Computed values

Compound & Space group & Theory & ΔE$_{f}$(RPA) − ΔE$_{f}$(DFT) [eV per atom] \\
\hline
CsN$_{5}$ (cesium pentazolate) & I4cm & derived from VASP (r2SCAN) and from the RPA on formation and cohesion (on r2SCAN's orbitals) & 0.14 \\